Simulation summary

When orthorhombic RhGeTe [Pbca, orthorhombic] (temperature: 600, bands: hse06, doping: 21) is calculated with Boltzmann transport at a constant relaxation time (r2SCAN's bands fitted to HSE06's, with spin-orbit coupling), the CRTA Seebeck coefficient α at a p-type doping level of 10²¹ cm⁻³ and 600 K is 89 μV/K, the inertial (conductivity) effective mass at 10²¹ holes/cm³ and 600 K is 0.75 m_e, the complexity factor N$_{v}$*K* for p-type doping of 10²¹ carriers/cm³ at 600 K is 3.1, the (S²σ)_max for hole doping (CRTA, τ = 10 fs, T = 600 K) is 43.4 μW/(cm K²), the (S²σ)_max for hole doping along the highest-PF axis (CRTA, τ = 10 fs, T = 600 K) is 58.3 μW/(cm K²) and the thermoelectric power factor (PF) anisotropy ratio, best/worst axis, with hole doping optimised for the best axis (T = 600 K) is 1.7.
When monoclinic Ca$_{2}$BiSbO$_{6}$ [P2$_{1}$/c, monoclinic] (temperature: 600, bands: hse06, doping: 21) is calculated with Boltzmann transport at a constant relaxation time (r2SCAN's bands fitted to HSE06's, with spin-orbit coupling), the CRTA Seebeck coefficient α at a p-type doping level of 10²¹ cm⁻³ and 600 K is 120 μV/K, the inertial (conductivity) effective mass at 10²¹ holes/cm³ and 600 K is 1.84 m_e, the complexity factor N$_{v}$*K* for p-type doping of 10²¹ carriers/cm³ at 600 K is 1.4, the (S²σ)_max for hole doping (CRTA, τ = 10 fs, T = 600 K) is 24.7 μW/(cm K²), the (S²σ)_max for hole doping along the highest-PF axis (CRTA, τ = 10 fs, T = 600 K) is 44.3 μW/(cm K²) and the thermoelectric power factor (PF) anisotropy ratio, best/worst axis, with hole doping optimised for the best axis (T = 600 K) is 6.2.